According to r²SCAN, PdP2O6 [Pmna] has a percent change of axes for 1 percent of volume (a) of -0.04, a percent change of axes for 1 percent of volume (b) of 0.51 and a percent change of axes for 1 percent of volume (c) of 0.52. According to r2SCAN+rVV10, In3SeF7 [P3m1, no. 156] has a mean phonon frequency (In) of 156 cm-1, a mean phonon frequency (Se) of 160 cm-1 and a mean phonon frequency (F) of 282 cm-1. At the r2SCAN and HSE06 level, Gd3Y5O12 [P1, no. 1] shows a largest longitudinal e of 0.03 C/m², a largest longitudinal d of 0.1 pC/N, a largest shear d of 0.2 pC/N, a size of hydrostatic d of 0.2 pC/N, a largest longitudinal g of 1.2 mV m/N and a largest thickness coupling k2 of 0.0 %. According to r2SCAN+rVV10, La3AuGeSe7 [P63, no. 173] (remark: without LO-TO splitting) has a highest zone-center phonon of 298 cm⁻¹.